Simulation summary

## pristine copper (100) substrate, Cl atom (in Cl5Si2; bonded to Si, and to Cu of the surface; Cl-Si 2.09 Å, Cl-surface Cu 2.60 Å) of reacted Si2Cl6 (split into Cl5Si2 (on Cu) and Cl (on Cu)), surface coverage 0.99 nm⁻²
RPBE ΔSCF on r2SCAN+rVV10 geometries results
remark: its lab check passed, but had no case like this; other products may be lower
Cl 2p3/2 core-level binding energy (CLBE, Fermi-level reference, aligned to one measured peak): 199.86 eV

## rhombohedral LaAlO3 [R-3c], interstitial N
r²SCAN results
remark: the spin is unsure; a lower state may be missing
number of unpaired electrons per defect of charge +3: 0.0
number of unpaired electrons per defect of charge +2: 1
number of unpaired electrons per defect of charge +1: 0.0
number of unpaired electrons per defect of charge 0: 1
number of unpaired electrons per defect of charge -1: 0.0
m_loc(N), q = +2, PAW-sphere projection: 0.38 Bohr magnetons

## initially bare α-Al2O3(1-102), after adsorbing 0.8 HF per nm², reaction HF(g) → HF(surface, split or whole), 1.22 nm² cell
RPBE//r2SCAN+rVV10 results
remark: not checked against measurements
mean energy change of the reaction on going from zero to this coverage: -1.75 eV

## a free-standing (001) film of 4 cation layers cut from tetragonal (P42/nmc) Hf0.5Zr0.5O2, indexed on a 3.6 × 3.6 × 5.2 Å cell, Hf and Zr in alternate planes, in-plane lattice relaxed, with areas as cut, bare
one-shot HSE06 on r2SCAN+rVV10 orbitals and geometries results
remark: not checked against measurements; the film left that phase as it relaxed, and what it became depends on the search
slab energy in excess of the bulk crystal divided by the total area of both surfaces: 0.660 J m⁻²
E − E(bulk monoclinic P21/c): 389.5 meV per cation